crystal & space group & case & method & remark & result \\
\hline
α′-Ag3In & Pm-3m & Lu substituting for Ag, 1 in 24 & r²SCAN+SOC & doubtful & density of states within about 0.4 eV of the Fermi level 0.319 states/eV per atom \\
CaAu6Ge2 & P4/mmm & neutral vacancy on the Au sublattice (14-fold site), 36-atom host supercell & r2SCAN & - & density of states within about 0.4 eV of the Fermi level 0.306 states/eV per atom \\
NiAgAl2 & P4/mmm & Fe replacing Ni, 1 out of 8 & LDA & - & density of states within about 0.4 eV of the Fermi level 0.322 states/eV per atom; spin polarisation near the Fermi level -1.71 %; largest spin moment on one atom 0.493 μB \\
Ca2MgAg3 & P-3m1 & Na replacing Ca (site 2 of 3), 1 out of 12 & HSE06 & - & density of states within about 0.4 eV of the Fermi level 0.432 states/eV per atom \\
TiCu2Sb & P4/mmm & neutral Ti on the Sb site, 32-atom host supercell & LDA & - & density of states within about 0.4 eV of the Fermi level 0.668 states/eV per atom \\
Ba4GeP & P4/mmm & C substituting for P, 1 in 4 & LDA & - & density of states within about 0.4 eV of the Fermi level 0.636 states/eV per atom \\
tetragonal dichromium boride & - & - & r²SCAN+SOC & - & density of states within about 0.4 eV of the Fermi level 0.744 states/eV per atom \\
famatinite Cu3SbS4 & I-42m & I substituting for S, 1 in 16 & r²SCAN+SOC & - & density of states within about 0.4 eV of the Fermi level 0.299 states/eV per atom \\